Computed values

Hf-Ir-Ag compound Hf$_{4}$IrAg (P4/mmm); r²SCAN; density of states at the Fermi level: 0.51 per eV per atom